{"compound": "a-InGaZnO4 cooled at a rate of 270 × 10¹² K/s", "system": "O atom (bonded to 1 Ga and 2 Zn; 3.47 Å from the defect) at interstitial H (charge +1; as a hydroxyl; nearest metals Ga at 2.3 Å, Zn at 2.5 Å, Zn at 2.6 Å, Ga at 2.6 Å and Zn at 2.8 Å)", "method": "HSE06 on r2SCAN geometries", "remark": "such values missed their lab check; a learned potential made the glass; includes a lasting rearrangement of the glass", "C_Q(¹⁷O) [MHz]": 4.41}